Simulation summary

Crystal  Symmetry  System  Theory  Remark  Result
AlCuPt  I4mm  -  r2SCAN  -  density of electronic states g(E) within roughly 0.2 eV on either side of the Fermi level 0.334 states/eV per atom; mean magnitude of the group velocity on the Fermi surface 9.112 10⁵ m/s
NbTaY2O8  C2  -  HSE06@PBE  -  calculated VBM–CBM gap 5.6 eV
Zr3O  R-3c  -  LDA  -  calculated VBM–CBM gap 0.0 eV
AlTi3N  Pm-3m  +3% strain applied along the [110] axis  LDA  without LO-TO splitting  maximum zone-center phonon frequency (no LO-TO splitting) 705 cm⁻¹
Ga3InSe3S  P3m1  at 2 GPa  PBE+D3(BJ)  -  lowest optical-branch frequency at the BZ center (negative for an imaginary mode) 30.88 cm⁻¹
GeSi3  P2/m  +0.5% uniaxial strain along [100]  PBE  -  calculated VBM–CBM gap 0.3 eV
cubic ReO3  -  -  PBE  -  lowest optical-branch frequency at the BZ center (negative for an imaginary mode) 348.8 cm⁻¹
VReS2Se2  P3m1  -  PBE+D3(BJ)  -  density of electronic states g(E) within roughly 0.2 eV on either side of the Fermi level 0.786 states/eV per atom
VS2  -  sheet, on the lattice of NbS2  BLYP  -  electron affinity 5.6 eV
Mg2AsF  R-3m  at 10 GPa  MACE-MPA-0 (machine-learned potential)  -  mean atomic volume 15 Å³ per atom
Al3Ga2InN6  P31m  -  r2SCAN  -  length of lattice vector a 5.545 Å; lattice parameter c 5.188 Å; mass density 5.039 g cm⁻³; nearest-neighbor distance averaged over all atoms 1.921 Å
Sn2AgPt  P-3m1  at the lattice parameters of PtCuSn2  PBE  -  lowest optical-branch frequency at the BZ center (negative for an imaginary mode) 83.65 cm⁻¹